Simulation summary

Pd$_5$In intermetallic (P$\bar{6}$2m, #189) by DFT (r2SCAN) -> L* value 82, a* value 0.00, CIE 1976 b* coordinate 4, CIE 1976 a,b chroma 4
Hf$_5$Rh$_4$Cu intermetallic (P4/mmm, #123) by DFT (r2SCAN) -> main component V$_{zz}$ of the EFG tensor at Cu 2.24 ×10²¹ V/m², η$_Q$(Cu) 0.00, Cu quadrupolar coupling magnitude 11.9 MHz, highest pure quadrupole resonance frequency of copper 5.96 MHz
Cs2CdCl3F (Immm) by r2SCAN+rVV10 -> electron effective mass m* 0.50 m0
cesium plutonium tin sulfide Cs$_3$Pu$_3$SnS$_8$ (R$\bar{3}$m, #166) by r2SCAN+rVV10 -> Pu spin moment magnitude (with SOC) 4.42 μ_B, total m$_s$ (with SOC) 13.99 μB per formula unit
manganese rhodium iridium sulfide MnRh$_2$IrS$_8$ (P2/m, #10) by DFT (r2SCAN) -> g(E$_F$) 0.51 per eV per atom
YAg$_4$Zn$_2$ intermetallic (I4/mmm, #139) by DFT (r2SCAN) -> ħω_p (intraband, unscreened) 5.50 eV, minimum principal-axis bare plasma energy ħω_p,min 5.45 eV, first (lowest) plasmon energy 9.78 eV, plasmonic figure of merit −ε′/ε″ at 633 nm 0.84, solar absorptance of an opaque sample 30 %, luminous transmittance of a 10 nm thick film 32 %
Y$_4$Mg$_5$Ag intermetallic (C2/m, #12) by DFT (r2SCAN) -> luminous transmittance of a 10 nm thick film 31 %, energy width ΔE of the hyperbolic window 0.00 eV, mean interband ε″ (800–2500 nm) 33
Cs2NaCo(CN)6 (P21/c) by DFT (r2SCAN) -> occupation n_5p per Cs atom 6.0, normalized first moment of the occupied Cs 5p projected density of states about the VBM -6.09 eV, occupation n_3d per Co atom 7.6, normalized first moment of the occupied Co 3d projected density of states about the VBM -1.53 eV, occupation n_2p per C atom 2.5, normalized first moment of the occupied C 2p projected density of states about the VBM -2.72 eV